Simulation summary

* monoclinic HfO2 (P21/c), Ba on Hf's site, charge -1, spin 1/2, about C1 symmetry, nucleus: Hf with 7 O at 1.98 to 2.33 Å, 2.28 Å from the atom with the most spin: PBEsol on HSE06 geometries (remark: this charge is never the stable one) N↑ − N↓ in the atom's Voronoi cell -0.009 electrons
* diamond cubic Si (Fd-3m), Bi on Si's site next to S on Si's site, charge 0, spin 1/2, about Cs symmetry, nucleus: Si with 4 Si at 2.34 to 2.36 Å, 5.82 Å from the atom with the most spin, mean of 2 alike: PBEsol on HSE06 geometries (remark: probably depends on the cell's size) N↑ − N↓ in the atom's Voronoi cell 0.006 electrons